DFT results

Formula, Symmetry, Method, Remark, Result
BPO4NH3, P1, HSE06, -, calculated Eg (direct) 8.06 eV
Cu2Ni2Mo3O12, Pnma, r2SCAN, -, average volume per atom 12.3 Å^3/atom
Sr5Ge3(102) surface, I4/mcm, r2SCAN, -, workfunction 2.71 eV
RbCuMo2O8, P-3, r2SCAN, the magnetic order is undecided, largest atom-resolved magnetic moment 1.07 Bohr magnetons; saturation magnetic polarisation Js 0.12 T; min(E_non-FM) − EFM 0.0 meV per magnetic atom